First-principles data

According to MACE-MPA-0 (machine-learned potential), ReMoO$_{6}$ (P4/mmm, tetragonal) (remark: doubtful: the cells may differ in a second way, such as a distortion that only some of them made, so their differences needn't come from the stated change) has a relative energy vs. P4212 ordering of 2.252 meV/atom.